First-principles data

According to DFT-PBE, Sb substituting for Pb in PbB2SiO6 in R-3 (1 in 4) has a total spin moment m_s of the cell of 0.997 μ_B and a maximum site-projected spin moment of 0.374 μ_B.
According to DFT-PBEsol, a neutral missing nitrogen atom (v_N) (site 1 of 8) in ordered In0.125Ga0.125Al0.75N in Pm, No. 6 (32-atom host supercell) (remark: doubtful) has a total spin moment m_s of the cell of 0.155 μ_B and a maximum site-projected spin moment of 0.010 μ_B.